the reaction CH3NH* → CH2NH* + H* on Ru(0001) by RPBE//rev-vdW-DF2 => activation barrier relative to the adsorbed reactant 0.64 eV
elementary step SiI3* + * → SiI2* + I* on Mo(321) by r²SCAN+rVV10//rev-vdW-DF2 (remark: the same calculation in rev-vdW-DF2 missed its lab check; a reactant or product has no intact minimum; further bonds break past the saddle) => activation barrier relative to the adsorbed reactant 0.02 eV
H-elimination step cyclo[CCCH2CH2CCHCH2CH]* → cyclo[CCCH2CH2CCCH2CH]* + H* on an Ir(111) slab by optB88-vdW//rev-vdW-DF2 (remark: the same calculation in rev-vdW-DF2 missed its lab check) => activation barrier relative to the adsorbed reactant 0.77 eV
the reaction AlF* → Al* + F* on Rh(111) by rev-vdW-DF2 (remark: this method missed its lab check) => activation barrier relative to the adsorbed reactant 2.24 eV, Ea,app (from the gas-phase reactant) -0.93 eV
cleavage of CH3C* into CH3* and a carbon adatom on the Si/Ti-terminated (131) facet of C54-phase TiSi2 (axis convention a < b < c) by r²SCAN+rVV10//rev-vdW-DF2 (remark: the same calculation in rev-vdW-DF2 missed its lab check; the surface itself rearranges) => activation barrier relative to the adsorbed reactant 1.44 eV